compound & case & method & remark & log10 of the rate constant of the reaction from the adsorbed state in s⁻¹ (250 °C) \\
\hline
amorphous SiO2 with 4.1 OH per nm² & reaction O-[C4H12NSi]* + Ru(EtCp)(dmpd) → O-Ru(EtCp)* + [C4H12NSi]dmpd (Ru(EtCp)(dmpd) = (2,4-dimethylpentadienyl)(ethylcyclopentadienyl)ruthenium) at a full inhibitor layer of bis(dimethylamino)dimethylsilane (bound by SiMe2(NMe2)2 + H* → SiC4H12N* + C2H7N; 2.1 per nm²), less one molecule per cell,, 1.45 nm² cell, gas at 10 Pa & transition-state theory on ωB97M-V//r2SCAN+rVV10 & not checked against measurements; from a constrained structure, not a true saddle; one patch of a glass that a learned potential made; the reference layer relaxed to a lower form; the slab has a lower form; with estimated vibrations & -22.7 \\
NH$_{2}$/NH-terminated amorphous Si$_{3}$N$_{4}$ (4.3 NH$_{2}$/nm², 4.3 NH/nm²) & reaction [C2H3O2]* + Hf(MeCp)2Me(OMe) → Me* + [C2H3O2]Hf(MeCp)2(OMe) (Hf(MeCp)2Me(OMe) = methoxo(methyl)bis(methylcyclopentadienyl)hafnium) at a full inhibitor layer of acetic acid (bound by AcOH + NH2* → C2H3O2* + NH3; 4.3 per nm²), less one molecule per cell,, 1.16 nm² cell, gas at 10 Pa & transition-state theory on optB88-vdW//r2SCAN+rVV10 & not checked against measurements; an unconfirmed saddle; its edge-sharing tetrahedra may be unusually reactive; one patch of a glass that a learned potential made; the slab has a lower form; with estimated vibrations & -12.3 \\
amorphous HfO$_{2}$ with 6.7 OH/nm² & reaction O-[C5H13O2Si]* + HfCp(NMe2)3 → O-Hf(C5H5)(NMe2)2* + [C5H13O2Si]NMe2* (HfCp(NMe2)3 = (cyclopentadienyl)tris(dimethylamido)hafnium) at a full inhibitor layer of trimethoxy(propyl)silane (bound by Si(nPr)(OMe)3 + H* → SiC5H13O2* + CH4O; 2.5 per nm²), less one molecule per cell,, 1.19 nm² cell, gas at 10 Pa & transition-state theory on ωB97M-V//r2SCAN+rVV10 & not checked against measurements; a higher saddle may lie on the way; an unconfirmed saddle; one patch of a glass that a learned potential made; with estimated vibrations & -7.9 \\